Computed values

- BaBi<sub>2</sub>S<sub>4</sub> (space group C2/c, #15): r²SCAN formation energy per atom -0.94 eV/atom
- SrLa6Al2ThN6 (space group Amm2): r²SCAN calculated bandgap energy 0.00 eV
- calcium scandium silicate garnet, (110) surface plane: r²SCAN surface formation energy 1.73 J m⁻²
- FeBi<sub>2</sub> (space group I4/mcm, #140), (110) surface plane: r²SCAN O adsorption energy (r2SCAN) 1.13 eV
- CsTa2WSi6N12 (space group P-62m): r²SCAN net spin moment 0.00 μB per atom
- Tl2ZrO3 (space group Cmcm): the study of doping limits (r2SCAN, against HSE06's band edges) E<sub>pin</sub>(p-type) − E<sub>VBM</sub> 0.46 eV
- CsTi<sub>6</sub>W<sub>6</sub>N<sub>15</sub> (space group P-31m, #162): r²SCAN mean atomic volume 12.3 A^3/atom
- Y<sub>2</sub>GaSn (space group P2<sub>1</sub>/m, #11): r²SCAN formation energy per atom -0.83 eV/atom
- bismuth sulfide (space group C2/m, #12), (100) surface plane: r2SCAN+rVV10 surface formation energy 0.20 J m⁻²
- Cs<sub>2</sub>MgSnS<sub>4</sub> (space group C2, #5): r2SCAN+rVV10 mean atomic volume 32.7 A^3/atom
- SrZr3C2N2 (space group R-3m), (01-15) surface: r²SCAN E<sub>vac</sub> − E<sub>F</sub> 1.91 eV
- RbZr<sub>10</sub>O<sub>4</sub>N<sub>8</sub> (space group P2<sub>1</sub>/m, #11): r²SCAN elongation of the Wulff polyhedron 1.01, flatness of the equilibrium crystal shape 4.86, fraction of the Wulff shape covered by the predominant {hkl} family 72 %, area-weighted mean surface energy from the Wulff construction 0.69 J m⁻², E<sub>form</sub> (5 nm NP) -2.191 eV/atom, sphericity of the Wulff shape 0.61
- Mn3Al2B4 (space group Immm): r²SCAN mean atomic volume 9.6 A^3/atom
- Sc<sub>2</sub>AsS (space group P6<sub>3</sub>/mmc, #194), (10-10) surface plane: r²SCAN r²SCAN adsorption energy E<sub>ads</sub> of molecularly adsorbed NH<sub>3</sub> -1.20 eV
- vanadium pentafluoride (space group Pnma, #62): r2SCAN+rVV10 formation energy per atom -2.95 eV/atom [expt.: formation enthalpy -1481 kJ/mol, or -2.558 eV/atom (orthorhombic)]
- Zn<sub>19</sub>S<sub>18</sub> (space group P-4m2, #115), (102) surface plane: r²SCAN (remark: may be polar) surface formation energy 0.62 J m⁻²
- Ba7Ga3 (space group P63mc), (10-11) surface: r2SCAN+rVV10 surface formation energy 0.46 J m⁻²
- Ga<sub>2</sub>AlSe<sub>2</sub>S<sub>2</sub> (space group R-3m, #166): HSE calculated bandgap energy 2.33 eV
- NiAs-type magnesium telluride, without spin polarization: r2SCAN+rVV10 volumetric mass density 4.85 g/cm³, crystal binding energy relative to isolated atoms 3.17 eV/atom [expt.: MgTe (phase not stated): density 3.86 g/cm³, cohesive energy 132 kcal/mol (four-coordinate structure)]
- Ca2MgCo2Si2 (space group I4/mmm): r2SCAN+rVV10 net spin moment 0.00 μB per atom
- Ge<sub>2</sub>O<sub>3</sub> (space group R-3, #148): r²SCAN G 27 GPa, E 66 GPa
- Hf<sub>5</sub>Si<sub>3</sub> (space group P6<sub>3</sub>/mcm, #193), compare: mixture: RPBE volume calculated with the RPBE functional 18.94 A^3/atom, RPBE enthalpy of formation ΔH<sub>f</sub> at 0 K -0.714 eV/atom [expt.: formation enthalpy -559 kJ/mol, or -0.724 eV/atom (298 K)]
- PbNdMgTaO6 (space group R3), N on O's site: the study of a defect (r2SCAN, against HSE06's band edges, with one trapped carrier's self-interaction removed) defect formation energy (DFE) with E<sub>F</sub> at the center of the band gap, under defect-favoring growth conditions 2.38 eV
- Er3CoI3 (space group P21/m): r2SCAN+rVV10 formation energy per atom -1.03 eV/atom
- Hf<sub>2</sub>AlC (space group Cmcm, #63): r²SCAN formation energy per atom -0.76 eV/atom
- PbIn<sub>15</sub>O<sub>24</sub> (space group R-3, #148): HSE net spin moment 0.00 μB per atom
- LaI2Cl (space group Cmcm): r2SCAN+rVV10 incompressibility 19 GPa
- Pt<sub>2</sub>SiP<sub>6</sub> (space group P2<sub>1</sub>/c, #14): r²SCAN clamped-ion permittivity ε<sub>∞</sub> computed with the r2SCAN functional 18.75
- iron(II) nitrate (space group Pbca, #61), (010) surface plane: r2SCAN+U+rVV10 surface formation energy 0.41 J m⁻²
- Sr<sub>6</sub>Pb<sub>12</sub>(OH)<sub>4</sub>S<sub>15</sub>Br<sub>2</sub> (space group C2/m, #12): vdW-DF3-opt2 mean atomic volume 24.1 A^3/atom
- ordered CdTe<sub>0.75</sub>S<sub>0.25</sub> (space group I-42m, #121): r2SCAN+rVV10 net spin moment 0.00 μB per atom
- BeGeSi29N40 (space group P1): r²SCAN mean atomic volume 10.3 A^3/atom